We ran PBEsol on GaInK2Se4 (I-42m) and found that its crystallographic density Dx is 4.520 g cm⁻³, its mean nearest-neighbour distance is 2.699 Å, its unit-cell parameter a is 7.967 Å, its c-axis lattice parameter is 6.698 Å and its avg. NN distance at the K site (10 neighbors) is 3.394 Å.
We ran r2SCAN on a freestanding sheet of GeSe (-2% in-plane uniaxial strain perpendicular to the shortest lattice vector) and found that its ionization potential (IP) is 4.3 eV.
We ran r2SCAN on KO6ScZr2 (Amm2) and found that its crystallographic density Dx is 4.263 g cm⁻³, its mean nearest-neighbour distance is 2.096 Å, its unit-cell parameter a is 8.225 Å, its cell parameter along the b axis is 5.716 Å, its c-axis lattice parameter is 6.007 Å and its avg. NN distance at the Zr site (6 neighbors) is 2.098 Å.
When BiCo3O8 (R-3m) is calculated with PBE (remark: doubtful), the D(E) averaged from about 0.4 eV below to about 0.4 eV above EF is 0.618 states/eV per atom and the spin polarization P close to the Fermi level is -69.81 %.
We ran PBE on AlGa2N4Sc (Pm) (-2% [010] uniaxial strain) (remark: doubtful) and found that its direction-averaged hole mass mh (harmonic mean) is 0.589 m_e.
We ran LDA on Al3P2As (Imm2) (remark: doubtful) and found that its electron effective mass is 0.31 m_e.
When PbS2Sn (R-3m) is calculated with LDA (remark: doubtful: it includes the strain energy of another functional's geometry), the ΔE relative to C2/m is 1.22 meV per atom.
When GaN4ScY2 (R3m) is calculated with PET-OMat-S+D3(BJ) (machine-learned potential), the mean atomic volume is 12 A^3/atom.
When MgSSeZn (R3m) is calculated with PBEsol, the wavenumber of the lowest-lying optical phonon at the Brillouin zone centre (negative if imaginary) is 66.89 1/cm.
We ran PBE on Mg4STe3 (P-4m2) (remark: doubtful) and found that its direction-averaged hole mass mh (harmonic mean) is 0.462 m_e.
When N3Ti2Zr (P-3m1) is calculated with r2SCAN (remark: without LO-TO splitting), the highest optical phonon frequency at Γ is 582 1/cm.
When ScInSn2Al2O8 (Pm) (at 3 GPa) is calculated with PBE, the calculated direct band gap is 1.470 eV.
We ran LDA+SOC on a freestanding sheet of ordered WS1.5Se0.5 (remark: doubtful: it includes the strain energy of another functional's geometry) and found that its E_f is -0.8 eV/atom.
We ran LDA on GeSb2Se4 (R-3m) (remark: doubtful: it includes the strain energy of another functional's geometry) and found that its ΔE relative to I-4m2 is 74.78 meV per atom.
When a sheet of TiSSe is calculated with LDA, the D(E) averaged from about 0.2 eV below to about 0.2 eV above EF is 0.273 states/eV per atom and the mean in-plane stiffness (2D Young's modulus) is 69.46 N/m.
We ran PBE on Co3Fe2Pt (Cmmm) (-3% (001) biaxial strain) and found that its mean atomic volume is 12 A^3/atom.